Computed values

Compound & Space group & Method & Result \\
\hline
double perovskite Cs₂AgInF₆ & Fm3̄m & PBE0 & calculated band-gap energy 5.0 eV \\
cubic potassium sodium hexafluorosilicate & F4̄3m & r2SCAN & enthalpy of formation -3.4 eV/atom \\
orthorhombic Si₂BON₃ & Ima2 & r2SCAN & density ρ 2.29 g/cc; cohesive energy (E_coh) 6.31 eV/atom \\
cristobalite-type boron phosphate & - & PBE & net spin moment 0.0 Bohr magnetons per atom \\